We ran RPBE on S substituting for Cu at the coincidence interface of Al-terminated θ-CuAl2(001) with TiN(001) (one solute atom per 0.72 nm², matched at 1:4 surface cells, rotated by 0°, TiN strained by 0.3% and 0.3%) (remark: not checked against measurements; an idealized interface, with no sites tried inside the TiN; the solute relaxes over 1 Å off that site) and found that its segregation energy from its most stable form, off the lattice sites beside an empty Cu site, in bulk CuAl2 (negative if bound) (most stable site) is -0.65 eV.